r2SCAN+rVV10 run on oxygen vacancy (V_O) in the vicinity of the Al₂SiO₅/GaN(0001) interface, 2.4 Å into the amorphous Al2SiO5 from interface 1, the Ga face, (0001), of GaN against Al2SiO5, total charge 0, reaction: Si-Si + H2 → Si-H + H-Si (remark: one path at one site in one model; not checked against measurements) finished: energy of the transition state relative to the neutral site alone and H2 in the gas = 1.54 eV, energy of the final state relative to the neutral site alone and H2 in the gas = -0.93 eV